Crystal, Symmetry, System, Theory, Remark, Result
2H-S2W, P63/mmc, I_S defect, DD-RSH-CAM, this method missed its lab check on levels, emission width at 300 K (hole capture at charge 0) 0.18 eV
3C-CSi, -, Na_Si defect, DFT-HSE06, -, emission width at 300 K (hole capture at charge -1) 0.40 eV
c-BN, -, Al_i defect, DFT-HSE06, a lower state may be missing; the guest may have taken a host atom's site; this method missed its lab check on levels, emission width at 300 K (hole capture at charge 0) 0.84 eV
rutile O2Sn, -, La_Sn defect, DFT-HSE06, a lower state may be missing; not checked against measurements, emission width at 300 K (electron capture at charge 0) 0.71 eV
trigonal LiNbO3, -, Mo_Nb defect, DFT-HSE06, a charge may not be stable, emission width at 300 K (hole capture at charge 0) 0.78 eV
ferroelectric orthorhombic O2Zr, -, vanadium-for-Zr substitution, DD-RSH-CAM, this method missed its lab check on levels, emission width at 300 K (electron capture at charge 0) 0.91 eV
ceria (CeO2), Fm-3m, Zn_i defect, DFT-HSE06, a lower state may be missing; this method missed its lab check on levels, emission width at 300 K (hole capture at charge +1) 0.59 eV
CuAu-I AlAs2Ga, -, "Ti_Ga defect, alloy with an ordered atomic arrangement", DD-RSH-CAM, this method missed its lab check on levels, emission width at 300 K (hole capture at charge -1) 0.22 eV
rutile MgF2, P42/mnm, Si on F's site, DFT-HSE06, -, emission width at 300 K (hole capture at charge +2) 1.00 eV
tausonite (O3SrTi), -, H_i defect, DD-RSH-CAM, a lower state may be missing; this method missed its lab check on levels, emission width at 300 K (hole capture at charge 0) 0.64 eV
rhombohedral AlF3, -, B_Al defect, DFT-HSE06, -, emission width at 300 K (electron capture at charge +1) 1.04 eV
ferroelectric orthorhombic HfO2, -, Mo_Hf defect, DFT-HSE06, -, emission width at 300 K (electron capture at charge +1) 0.72 eV
Al7GaN8, Cm, "W_Ga defect, alloy with an ordered atomic arrangement", DD-RSH-CAM, -, emission width at 300 K (electron capture at charge +2) 0.68 eV
sinoite (N2OSi2), -, Fe_i defect, DFT-HSE06, a lower state may be missing; this method missed its lab check on levels, emission width at 300 K (electron capture at charge +2) 0.64 eV
wurtzite AlN, P63mc, Zr on Al's site, DD-RSH-CAM, this method missed its lab check on levels, emission width at 300 K (hole capture at charge 0) 0.64 eV
alpha-Al2O3, R-3c, Mn_Al defect, DFT-HSE06, this method missed its lab check on levels, emission width at 300 K (electron capture at charge 0) 0.93 eV